[RPBE ΔSCF on r2SCAN+rVV10 geometries] bare Mo(110), surface Mo atom (bonded to 10 Mo, and to 2 C of the adsorbate; 0.1 Å above the adsorbate-free surface's top heavy atom) beside reacted hexafluorobutadiene (split into C4F4 (on Mo) and 2 × F (on Mo)), coverage 0.89 per nm² (remark: its lab check passed, but had no case like this; other products may be lower): binding energy of the Mo 3d5/2 photoemission line (zero at the Fermi level, calibrated using one measured line) = 227.72 eV, EB(Mo 3d5/2) − EB(substrate Mo 3d5/2) = -0.18 eV